Co5Al6 (space group Immm, #71) / r2SCAN (remark: the magnetic order is undecided) / net moment 0.00 μB per atom
MgWMo2Se6 (space group P-1, #2) / r2SCAN+rVV10 / net moment 0.00 μB per atom
BaAcGe3 (space group I-42d, #122) / r2SCAN / net moment 0.00 μB per atom
Ni2Au (space group P2/c, #13) / r2SCAN (remark: the magnetic order is undecided) / net moment 0.49 μB per atom
Ba2Ag2PbBi2Mg2Te6 (space group R-3m) / r2SCAN+rVV10 / net moment 0.00 μB per atom
Cr2ReO6 (space group P42/mnm, #136) / r2SCAN (remark: the magnetic order is undecided) / net moment 0.00 μB per atom
ZnFe2S4 (space group Ama2, #40) / r2SCAN / net moment 0.00 μB per atom
FeRuO4 (space group P2/c, #13) / r2SCAN+U / net moment 0.33 μB per atom
TiGeF6 (space group R-3, #148) / r2SCAN / net moment 0.00 μB per atom
Na4MoSe5 (space group P-1, #2) / r2SCAN / net moment 0.00 μB per atom
ScZr2Nb2Sn2Si (space group Ima2) / r2SCAN / net moment 0.00 μB per atom
LaAg3Sc2O6 (space group P63/mcm) / r2SCAN / net moment 0.00 μB per atom
ZnNiFeGaO5 (space group P-1) / r2SCAN+U / net moment 0.00 μB per atom
Mn8Si (space group Cmcm, #63) / r2SCAN (remark: the magnetic order is undecided) / net moment 0.00 μB per atom
InAl(BO3)2 (space group R32, #155) / r2SCAN / net moment 0.00 μB per atom
Ru3Au5 (space group C2/m) / r2SCAN / net moment 0.00 μB per atom